Simulation summary

compound & space group & case & theory & remark & result & expt. \\
\hline
NiAuTe & F-43m & on the lattice of NiCuTe & PBEsol & - & magnetization M 0.00 μB/atom & - \\
GaInO₃ & R3c & (0001)-plane biaxial strain: +1.5%, cell clamped out of plane & PBEsol & - & theoretical energy gap 1.45 eV & unstrained GaInO3 (β-Ga2O3 type, C2/m): band gap = 3.3 eV (approximate) \\
Ga₃Ag₂Ca & P6/mmm & - & r²SCAN & - & formation energy per atom -0.27 eV/atom & - \\
Ni₄YGe & Cmmm & - & MACE-MPA-0 (machine-learned potential) & without LO-TO splitting & highest optical phonon frequency at Γ 294 cm-1 & - \\